DFT results

compound, space group, system, method, remark, result
4H-SiC, P63mc, "Cl–Ti defect pair (ClC–TiSi), 4H polytype, charge +1, spin 1, on the quasi-cubic site of C and the quasi-cubic site of Si, about Cs symmetry, nucleus: Cl with 3 Si at 2.24 to 2.57 Å and 1 Ti at 2.41 Å, part of the defect, 2.41 Å from the atom with the most spin", DD-PBE0 on HSE06 geometries, the ground state is unsure, CQ(³⁵Cl) 15.4 MHz; atomic spin population (Voronoi partitioning) 0.054 electrons
wurtzite GaN, -, "As–vacancy defect pair (AsN–VN), net spin moment: 0 μB for charge +3, 1 μB for charge +2, metastable defect configuration for charge +2", HISS, one charge is never the lowest (negative U); such values missed their lab check, "lattice relaxation energy in charge state +3, starting from the relaxed structure of charge state +2 0.90 eV; Huang–Rhys factor on the q = +3 potential energy surface, starting from the q = +2 structure 41; effective phonon energy ħΩ in charge state +3, along the +3/+2 configuration coordinate 19 meV; lattice relaxation energy in charge state +2, starting from the relaxed structure of charge state +3 0.97 eV; Huang–Rhys factor on the q = +2 potential energy surface, starting from the q = +3 structure 40; effective phonon energy ħΩ in charge state +2, along the +3/+2 configuration coordinate 21 meV"
MgO, Fm-3m, "N on O's site, net spin 0 μB at charge +3 and 1 μB at charge +2", r2SCAN, it has rearranged away from the named sites; the spin is unsure; one charge is never the lowest (negative U); one charge would lose its carrier to a band; this method missed its lab check, (+3/+2) defect level above the top of the valence band -0.57 eV; (+3/+2) defect level below the bottom of the conduction band 6.26 eV
CHCHCH_ads → CHCHC_ads + H_ads on silicon-terminated Mo5Si3(110), -, -, optB88-vdW//rev-vdW-DF2, not checked against measurements, ΔEr (each adsorbed species calculated separately) 0.23 eV
gas-phase dissociation LaEt2(NH2) → LaEt2 + NH2, -, -, r2SCAN-D4//ωB97X-D3(BJ), not checked against measurements, "bond strength (BDE, 0 K) 3.86 eV"
F-terminated Si(100)-(2×1) (one F per dimer atom), -, "etch step (*Si)2(*SiF)SiF → the surface without it + SiF2(g) (SiF2 leaving, with its neighbour's F; biaxially strained by +2%), cell area 1.23 nm²", RPBE//r2SCAN+rVV10, not checked against measurements; for the first to leave a perfect terrace, "ΔE to the adsorbed products, before desorption 4.31 eV"
Ru, P63/mmc, "ordered alloy formed by replacing 1 out of every 16 Ru atoms with Be, electrically neutral P-6m2 cell of Ru15Be, tensile test along [0001], fully relaxed apart from the imposed strain", PBEsol, not checked against measurements; earlier instabilities weren't tested; the pure host has one before its peak, "ideal tensile strength (ITS, first local maximum in true stress) 35.9 GPa; engineering tensile strain at peak stress 12.5 %; change in ideal tensile strength relative to the pure host -24.8 %"
"W(CO)6/Pt(111), clean surface", -, molecularly adsorbed at 0.94 per nm², rev-vdW-DF2, "the same calculation in r2SCAN+rVV10 missed its lab check; at best metastable, as a reacted form is lower in r2SCAN+rVV10", "energy of adsorption, negative when adsorption is favorable -2.22 eV"
ScN, Fm-3m, "under uniaxial tension along [100], all other stress components relaxed", r2SCAN, past the first instability in r2SCAN, separation of the scandium–nitrogen neighbours most extended by the load at 20% applied tensile strain 2.698 Å; separation of the scandium–nitrogen neighbours most extended by the load at 22.5% applied tensile strain 2.755 Å; separation of the scandium–nitrogen neighbours most extended by the load at 25% applied tensile strain 2.811 Å
Al2O3 on In3GaZn2O8 (both amorphous), -, Zn atom (bonded to 4 O at 1.93 to 2.02 Å; 3.1 Å from the defect's centre; 0.5 Å into the amorphous In3GaZn2O8 from the interface) at an O vacancy with added NH (charge +6; 0.6 Å into the amorphous In3GaZn2O8 from the interface) in a stack, HSE06 ΔSCF, atoms' shifts narrowly missed their lab check; one small model of the interface; includes a wider rearrangement of the stack; an unsure alignment; atoms move off their sites; the passivant doesn't stay bonded at the defect, Zn 2p binding energy shift with respect to the same atom without the defect 1.58 eV
In–N bond breaking in InCl2(H2O)-NHIn(OH)2(H2O) (InN model cluster) by H2O2(aq) with its O–O bond retained, -, "explicit solvation by 3 further H2O, 1 mol dm⁻³ etchant, mechanism in which the metal first coordinates the new ligand", r2SCAN-D4/SMD//B3LYP-D4, "this method missed its lab check; includes the metal's uptake of water; the metal may hold too few waters; forms with a further bridge, which can be much lower, were left out", "complexation free energy at 25 °C (reactant complex minus separated reactants) -39.2 kJ mol⁻¹; relative Gibbs energy of TS1 (In-O bond forming and H transfer, 25 °C, separated reactants taken as zero) -26.2 kJ mol⁻¹; free energy at 25 °C of the intermediate with the bond unbroken and a new non-aqua ligand on the metal centre, relative to the isolated reactants -40.3 kJ mol⁻¹; G_rel of the second TS (In–N bond rupture with 2 H transfers, 25 °C, isolated reactants = 0) 16.9 kJ mol⁻¹; product-complex free energy at 25 °C, referenced to the free reactants -67.5 kJ mol⁻¹"
formation of RuH(dmbd)F(CO)2 by gas-phase oxidative addition of HF to Ru(dmbd)(CO)2, -, "dmbd: 2,3-dimethylbutadiene", transition-state theory with Eckart tunneling on ωB97M-V//ωB97X-D3(BJ), "this method missed its lab check on rates; part of the path wasn't followed, so the barrier may be higher; may be far slower at low pressure", log10 of the ratio of reaction rate to collision rate at 100 °C in the high-pressure limit -14.1; log10 of the ratio of reaction rate to collision rate at 200 °C in the high-pressure limit -12.0; log10 of the ratio of reaction rate to collision rate at 300 °C in the high-pressure limit -10.6; log10 of the ratio of reaction rate to collision rate at 400 °C in the high-pressure limit -9.6
"Nb(110) slab, initially bare, with I surface coverage of 9.8 atoms per square nanometre", -, "reaction HI(g) → I(surface) + 1/2 H2(g), 0.92 nm² supercell", r2SCAN+rVV10, "this method missed its lab check; a rebuilt layer, which a real surface needn't reach", "integral reaction energy at this coverage, averaged from zero coverage -2.15 eV"
Mo3Si, Pm-3n, "suspended 0.78 nm diameter [100]-oriented nanowire, modeled as a periodic Mo12Si4 cell of 16 atoms", RPBE on rescaled r2SCAN geometries, this method missed its lab check on elements' work functions, Φ 4.21 eV
hydroxylated m-HfO2(-111) with 2.3 terminal and 2.3 bridging OH groups per nm², -, "reaction O-W(NtBu)2(NMe2)* + H2O → O-W(NtBu)2(OH)* + HNMe2 (co-reactant's ligand exchange; following O-H* + W(NtBu)2(NMe2)2 → O-W(NtBu)2(NMe2)* + HNMe2; the grafted W is bonded to two O of the surface), 1.31 nm² supercell", r2SCAN+rVV10, -, "d(H–N) at the TS (bond formed) 2.03 Å; d(W–O) at the TS (bond formed) 2.39 Å; R(O-H) in the transition-state geometry, bond broken 0.98 Å; R(Hf-N) in the transition-state geometry, bond broken 4.17 Å; R(W-N) in the transition-state geometry, bond broken 2.05 Å; lower bound on the TS imaginary frequency 208 1/cm"
oxidative addition reaction Ir(CH2CHCH2)(CO)3 + HI → IrH(CH2CHCH2)I(CO)3 in the gas phase, -, -, ωB97X-D3(BJ), the path may end in a higher isomer of the product, I–H distance in the product (broken bond) 4.31 Å; MBO of the broken I–H bond in the product 0.11; Ir-I distance in the product (new bond) 2.72 Å; BO_Mayer(Ir–I) of the new bond in the product 0.61; Ir-H distance in the product (new bond) 1.60 Å; BO_Mayer(Ir–H) of the new bond in the product 0.77
"the aqueous cleavage of the Si-H bond of Si-H at a corner of a ten-atom cage cut from silicon and capped with H, as on a (111) face (a cluster model of silicon) by NH2O⁻", -, "3 further explicit waters, etchant at 1 mol/L, associative path", LC-ωPBE-D3(BJ)/SMD//B3LYP-D4, this method missed its lab check; the change with temperature is unreliable, log10 of the reaction rate per bond in 1/s from the Eyring equation at 80 °C with 1 M etchant -5.3
unpassivated (110) face of rutile-structured SnO2, -, "ordered monolayer of the phosphonic acid C12H27O3P (R-PO(OH)2 → RPO3H* + H*, R = dodecyl, H* on a surface anion), surface density 2.33 molecules per nm², 1 in each cell", r2SCAN+rVV10 on rev-vdW-DF2 geometries, "this kind of calculation missed its lab check; sensitive to the slab's thickness; such changes were mostly too negative; protons moved, so the layer isn't quite the equation's product", "surface-dipole contribution to the work function change on coating (vacuum-level step, no band bending) -1.27 eV"
bare InP(110) surface, -, "reaction InMe3 → InMe2* + Me* (dissociative adsorption), 1.47 nm² supercell", r2SCAN+rVV10, this method missed its lab check on barriers; a lower path may exist; no saddle was found; the barrier from the intact adsorbed state is unknown, barrier height with respect to the start of the path 0.00 eV
"MoSi2 (C11b), (114)[1-10] symmetric tilt GB, P on Si site", -, "solute on the Si site 0.7 Å away from the interface plane, boundary area of 0.81 nm² per solute atom", r2SCAN, not checked against measurements, E_seg vs. substitutional solute in bulk MoSi2 (E_seg < 0: segregation favored) -0.22 eV
w-AlN, -, "Hf substituting for Al (HfAl), total magnetic moment 1 μB for q = 0 and 2 μB for q = -1", r2SCAN, the spin is unsure; such values missed their lab check, "PL FWHM (0 K, hole capture, initial charge -1) 0.52 eV"
"bare tetragonal W2N(001), of the β-Mo2N type", -, "ordered monolayer of the amine C4H11N (R-NH2 → RNH2*, R = butyl), 5.46 molecules per nm², 1 per cell", rev-vdW-DF2, "not checked against measurements; the uncoated surface has a lower, rebuilt form", reaction energy per molecule relative to the uncoated surface and gas-phase molecules (negative = favorable) -1.55 eV; area-normalized reaction energy with respect to the uncoated substrate and the vapor (negative values favorable) -8.5 eV/nm²
amorphous In-Ga-O with In:Ga = 2:1, -, "In atom (bonded to 6 O; 3.74 Å from the defect) at an O vacancy (charge +2; the missing O was bonded to 4 In; nearest metals In at 2.1 Å, In at 2.2 Å, In at 2.4 Å, In at 2.7 Å and In at 3.2 Å)", HSE06 on r2SCAN geometries, "such values missed their lab check, which had only other elements; a learned potential made the glass", ¹¹⁵In quadrupolar coupling constant C_Q 292 MHz
amorphous phase of In-Ga-Zn-O with 2:1:3 cation stoichiometry, -, "Zn atom (bonded to 5 O; 3.70 Å from the defect) at interstitial H (charge +1; as a hydroxyl; nearest metals Ga at 2.4 Å, In at 2.5 Å, Zn at 2.6 Å, Zn at 2.7 Å and In at 3.2 Å)", r2SCAN, such values missed their lab check; a learned potential made the glass; includes a lasting rearrangement of the glass, ⁶⁷Zn C_Q 16.7 MHz; asymmetry parameter η of the electric field gradient tensor 0.43
isolated Ni adatom on strained Al(111) (in-plane εxx = εyy = −1.5%), -, -, transition-state theory on PBEsol with r2SCAN+rVV10's prefactor, "not checked against measurements; only a scale, as the barrier is under 3 kT", per-path rate constant for hopping in the lowest-barrier direction at 100 °C 2.2e+11 s⁻¹; per-path rate constant for hopping in the lowest-barrier direction at 250 °C 4.5e+11 s⁻¹; per-path rate constant for hopping in the lowest-barrier direction at 400 °C 6.8e+11 s⁻¹
OH adsorbed on amorphous Si3N4 with 4.3 F and 4.3 NH per nm², -, "coverage 0.86 per nm², intact", rev-vdW-DF2//r2SCAN+rVV10, "not checked against measurements; one small patch, and a learned potential made the glass; the surface is metastable, as it has a lower form; a bond of the surface opens", "energy of adsorption, negative when adsorption is favorable -3.24 eV"
amorphous phase of In-Ga-Zn-O with 1:2:1 cation stoichiometry, -, "O atom (bonded to 2 In, 1 Ga and 1 Zn; 2.54 Å from the defect) at interstitial H (charge +1; as a hydroxyl; nearest metals Zn at 2.4 Å, Ga at 2.5 Å, In at 2.7 Å, Zn at 2.8 Å and Zn at 2.9 Å)", LAK on r2SCAN geometries, such values missed their lab check; a learned potential made the glass, ¹⁷O QCC (C_Q) 3.84 MHz
amorphous In-Zn-O with In:Zn = 1:5, -, "O atom (bonded to 3 In and 1 Zn; 2.74 Å from the defect) at an O vacancy with one H 2.6 Å away (charge +1; as H on metal; the missing O was bonded to 1 In and 3 Zn; the metals nearest to the vacant site are Zn at 2.4 Å, Zn at 2.6 Å, Zn at 2.7 Å, In at 2.9 Å and Zn at 3.1 Å)", r2SCAN, such values missed their lab check; a learned potential made the glass; includes a lasting rearrangement of the glass, ¹⁷O QCC (C_Q) -2.42 MHz; asymmetry parameter η of the electric field gradient tensor 0.60
N-modified Cu(110) (11.2 N nm⁻² added to the bare surface), -, "recoil ejection of N from the surface, single trajectory, topmost N bonded to 4 Cu atoms of the slab and given 6.331 eV of kinetic energy along the outward normal, 0.72 nm² supercell, T = 0 K", r2SCAN molecular dynamics, -, increase in potential energy at t = 82.36 fs 5.53 eV
HCl-modified a-InGaZnO4 (6.0 HCl per nm² added to the bare surface), -, "recoil ejection of GaCl from the surface, kick along the outward normal to the group GaCl as a whole with ligands that it shared with its neighbours, which has 4 Ga-O and 1 Cl-Zn bonds to the surface and whose Ga lies 3.52 Å below the highest atom, 1.16 nm² cell at 0 K", PBEsol on r2SCAN geometries, not checked against measurements; a learned potential made the glass, ΔE for removal of neutral GaCl to infinity (all atoms frozen) 9.58 eV
amorphous phase of In-Ga-Zn-O with 3:2:1 cation stoichiometry, -, "O atom (bonded to 3 In and 1 Ga; 3.66 Å from the defect) at an O vacancy (charge +2; the missing O was bonded to 2 In, 1 Ga and 1 Zn; nearest metals In at 2.5 Å, Zn at 2.5 Å, In at 2.6 Å, Ga at 3.1 Å and Ga at 3.1 Å)", LAK on r2SCAN geometries, such values missed their lab check; a learned potential made the glass, ¹⁷O QCC (C_Q) -1.68 MHz
single W adatom on Mo(110) with Zn in a quarter of its top layer, -, -, r2SCAN+rVV10, this method missed its lab check on metal adatoms; the added element's arrangement is assumed, "adatom adsorption energy E_ads (gas-phase atom as zero, negative if bound) -6.374 eV"